Simulation summary

Q: What does DFT-PBEsol give for the band of the umbrella of CH3 bonded to N (6 modes per cell) at the reacting site after the step O-H* + Mo(NMe2)4 → O-Mo(NMe2)3* + HNMe2 on α-cristobalite SiO2(101) with a single-silanol density of 4.9 nm⁻² (1.6 nm² cell) (remark: not checked against measurements; the product may have lower forms)?
A: The infrared intensity (per cell, field normal to the surface) is 2.0 km/mol.